Calculations on SrScP (P4/nmm) with r2SCAN+rVV10 yield a 3d-projected electron count per Sc site in the occupied bands of 2.0, an occupied Sc 3d band center relative to the Fermi level of -1.95 eV, a 3p-projected electron count per P site in the occupied bands of 4.4 and an occupied P 3p band center relative to the Fermi level of -3.21 eV.
Calculations on MoPd6Ga (P4/mmm) with r²SCAN yield a 4d-projected electron count per Mo site in the occupied bands of 5.0, an occupied Mo 4d band center relative to the Fermi level of -3.03 eV, a 4d-projected electron count per Pd site in the occupied bands of 9.2, an occupied Pd 4d band center relative to the Fermi level of -3.30 eV, a 4s-projected electron count per Ga site in the occupied bands of 1.2 and an occupied Ga 4s band center relative to the Fermi level of -6.70 eV.
Calculations on Ti3Mn4Si4 (Immm) with r²SCAN yield a 3d-projected electron count per Ti site in the occupied bands of 3.0, an occupied Ti 3d band center relative to the Fermi level of -1.98 eV, a 3d-projected electron count per Mn site in the occupied bands of 5.9, an occupied Mn 3d band center relative to the Fermi level of -2.28 eV, a 3p-projected electron count per Si site in the occupied bands of 3.2 and an occupied Si 3p band center relative to the Fermi level of -3.64 eV.
With r²SCAN, we obtain for URh6In (P4/mmm) a 5s-projected electron count per In site in the occupied bands of 1.1, an occupied In 5s band center relative to the Fermi level of -6.45 eV, a 5p-projected electron count per In site in the occupied bands of 2.0 and an occupied In 5p band center relative to the Fermi level of -3.89 eV.
Calculations on Heusler Co2TiAl with r²SCAN yield a 3d-projected electron count per Co site in the occupied bands of 7.9, an occupied Co 3d band center relative to the Fermi level of -2.39 eV, a 3d-projected electron count per Ti site in the occupied bands of 3.0, an occupied Ti 3d band center relative to the Fermi level of -2.55 eV, a 3p-projected electron count per Al site in the occupied bands of 2.7 and an occupied Al 3p band center relative to the Fermi level of -3.55 eV.
With r2SCAN+U, we obtain for LaMo2F11 (Ibam) a 5d-projected electron count per La site in the occupied bands of 0.8, a La 5d-band center vs. VBM (occupied states) of -4.61 eV, a 4f-projected electron count per La site in the occupied bands of 0.2, a La 4f-band center vs. VBM (occupied states) of -3.79 eV, a 4d-projected electron count per Mo site in the occupied bands of 3.4 and a Mo 4d-band center vs. VBM (occupied states) of -3.79 eV.
With r²SCAN, we obtain for CoRh2 (P-3m1) a 3d-projected electron count per Co site in the occupied bands of 7.7, an occupied Co 3d band center relative to the Fermi level of -2.89 eV, a 4d-projected electron count per Rh site in the occupied bands of 8.2 and an occupied Rh 4d band center relative to the Fermi level of -3.14 eV.
With r2SCAN+U, we obtain for MnIn2SbO8 (Cmmm) a 5s-projected electron count per Sb site in the occupied bands of 0.7, an occupied Sb 5s band center relative to the Fermi level of -7.86 eV, a 5p-projected electron count per Sb site in the occupied bands of 1.0, an occupied Sb 5p band center relative to the Fermi level of -4.42 eV, a 2p-projected electron count per O site in the occupied bands of 4.9 and an occupied O 2p band center relative to the Fermi level of -2.37 eV.
With r²SCAN, we obtain for Ba2Zn2Sn (Cmmm) a 5p-projected electron count per Sn site in the occupied bands of 3.9 and an occupied Sn 5p band center relative to the Fermi level of -1.30 eV.
With r²SCAN, we obtain for MgGa2S4 (P-42m) a 4s-projected electron count per Ga site in the occupied bands of 1.0, a Ga 4s-band center vs. VBM (occupied states) of -7.31 eV, a 4p-projected electron count per Ga site in the occupied bands of 1.7, a 3p-projected electron count per S site in the occupied bands of 4.8 and a S 3p-band center vs. VBM (occupied states) of -2.12 eV.
With r2SCAN+rVV10, we obtain for Cd3PCl3 (P-3m1) a 4d-projected electron count per Cd site in the occupied bands of 10, a Cd 4d-band center vs. VBM (occupied states) of -7.29 eV, a 3p-projected electron count per P site in the occupied bands of 4.5, a P 3p-band center vs. VBM (occupied states) of -0.80 eV, a 3p-projected electron count per Cl site in the occupied bands of 5.7 and a Cl 3p-band center vs. VBM (occupied states) of -2.59 eV.
Calculations on SrY3In4 (P4/mmm) with r²SCAN yield a 4d-projected electron count per Y site in the occupied bands of 2.1, an occupied Y 4d band center relative to the Fermi level of -1.94 eV, a 5s-projected electron count per In site in the occupied bands of 1.3, an occupied In 5s band center relative to the Fermi level of -5.68 eV, a 5p-projected electron count per In site in the occupied bands of 2.3 and an occupied In 5p band center relative to the Fermi level of -1.95 eV.
Calculations on CdReO4F (C2/m) with r²SCAN yield a 2p-projected electron count per F site in the occupied bands of 5.8 and a F 2p-band center vs. VBM (occupied states) of -0.94 eV.
Calculations on Ca2Ni4RuGe3 (P-4m2) with r²SCAN yield a 4p-projected electron count per Ge site in the occupied bands of 3.4 and an occupied Ge 4p band center relative to the Fermi level of -3.42 eV.
Calculations on ZrSnGe (Cmcm) with r²SCAN yield a 4s-projected electron count per Ge site in the occupied bands of 1.4, an occupied Ge 4s band center relative to the Fermi level of -9.12 eV, a 4p-projected electron count per Ge site in the occupied bands of 2.8 and an occupied Ge 4p band center relative to the Fermi level of -3.71 eV.
Calculations on C12H15ClN2OS (P-1) with r2SCAN+rVV10 yield a 2p-projected electron count per C site in the occupied bands of 2.8, a C 2p-band center vs. VBM (occupied states) of -5.38 eV, a 1s-projected electron count per H site in the occupied bands of 0.7, a H 1s-band center vs. VBM (occupied states) of -5.69 eV, a 2p-projected electron count per O site in the occupied bands of 4.7 and an O 2p-band center vs. VBM (occupied states) of -3.98 eV.
With r²SCAN, we obtain for Sc2NiPtC (P4/mmm) a 3d-projected electron count per Sc site in the occupied bands of 1.8, an occupied Sc 3d band center relative to the Fermi level of -2.81 eV, a 3d-projected electron count per Ni site in the occupied bands of 8.6, an occupied Ni 3d band center relative to the Fermi level of -2.54 eV, a 5d-projected electron count per Pt site in the occupied bands of 9.1 and an occupied Pt 5d band center relative to the Fermi level of -3.27 eV.
Calculations on (H3O)Na3(UO2)2(SeO3)4·H2O (P-1) with r2SCAN+rVV10 yield a 6d-projected electron count per U site in the occupied bands of 1.7, a U 6d-band center vs. VBM (occupied states) of -3.48 eV, a 5f-projected electron count per U site in the occupied bands of 2.6, a U 5f-band center vs. VBM (occupied states) of -1.83 eV, a 1s-projected electron count per H site in the occupied bands of 0.4 and a H 1s-band center vs. VBM (occupied states) of -7.66 eV.
With r²SCAN, we obtain for IrPd2Ga2 (Cmmm) a 5d-projected electron count per Ir site in the occupied bands of 8.1, an occupied Ir 5d band center relative to the Fermi level of -3.35 eV, a 4d-projected electron count per Pd site in the occupied bands of 9.3, an occupied Pd 4d band center relative to the Fermi level of -3.16 eV, a 4s-projected electron count per Ga site in the occupied bands of 1.0 and an occupied Ga 4s band center relative to the Fermi level of -8.17 eV.
With r²SCAN, we obtain for SrAgGaAl2 (Imm2) a 3p-projected electron count per Al site in the occupied bands of 2.5 and an occupied Al 3p band center relative to the Fermi level of -2.73 eV.
With r2SCAN+U, we obtain for La2Cu2O5 (C2/m) a 5d-projected electron count per La site in the occupied bands of 1.2, a La 5d-band center vs. VBM (occupied states) of -2.70 eV, a 4f-projected electron count per La site in the occupied bands of 0.2, a La 4f-band center vs. VBM (occupied states) of -1.62 eV, a 3d-projected electron count per Cu site in the occupied bands of 9.2 and a Cu 3d-band center vs. VBM (occupied states) of -3.74 eV.
With r2SCAN+rVV10, we obtain for Ba3MgUS6 (R-3c) a 5p-projected electron count per Ba site in the occupied bands of 6.0, a Ba 5p-band center vs. VBM (occupied states) of -13.05 eV, a 6d-projected electron count per U site in the occupied bands of 2.5, a 5f-projected electron count per U site in the occupied bands of 2.9, a U 5f-band center vs. VBM (occupied states) of -1.08 eV and a 3p-projected electron count per S site in the occupied bands of 5.1.
With r²SCAN, we obtain for LaPd6Au6 (Immm) a 5d-projected electron count per La site in the occupied bands of 1.9, an occupied La 5d band center relative to the Fermi level of -3.37 eV, a 4f-projected electron count per La site in the occupied bands of 0.2, an occupied La 4f band center relative to the Fermi level of -2.61 eV, a 4d-projected electron count per Pd site in the occupied bands of 9.4 and an occupied Pd 4d band center relative to the Fermi level of -2.47 eV.
Calculations on Zr3N4 (Fd-3m) with r²SCAN yield a 4d-projected electron count per Zr site in the occupied bands of 2.0, a Zr 4d-band center vs. VBM (occupied states) of -2.99 eV, a 2p-projected electron count per N site in the occupied bands of 4.2 and a N 2p-band center vs. VBM (occupied states) of -2.34 eV.